Calculated properties

Cleavage fracture along a (111) sheet of O_i defects in copper (Fm-3m, no. 225) (oxygen sheet concentration 4.52/nm², equivalent to 1 in every 4 primitive planar cells, neutral supercell, split at an interlayer distance of 2.06 Å) was studied in RPBE on rescaled r2SCAN geometries (remark: not checked against measurements), where its change in work of separation per O solute atom vs. the undoped crystal, without surface relaxation equals -1.32 eV, its critical stress σ_c for rigid cleavage, estimated at the r²SCAN peak-stress opening equals 11.5 GPa and its estimated change in peak cohesive stress (σ_max − σ_max,pure)/σ_max,pure at the r2SCAN peak-traction opening equals -33.9 %.